First-principles data

compound	symmetry	case	theory	remark	cutoff phonon mean free path for 50% accumulation of κ$_{lat}$ [nm]
rhombohedral indium gallium zinc oxide (ZnInGaO$_{4}$)	R3m, rhombohedral	vacant In lattice site, single-mode RTA at T = 300 K, ordered approximant, net defect charge -3 e, 1×10²⁶ defects/m³, e-ph scattering omitted	PBEsol (partly with r²SCAN force constants) + T-matrix and Boltzmann transport	the same calculation in r2SCAN missed its lab check on dopants that give free carriers; the defect's scattering is probably a little low; the real, disordered material conducts heat much less well; a lower structure may have been missed; this charge state may not be the stable one	180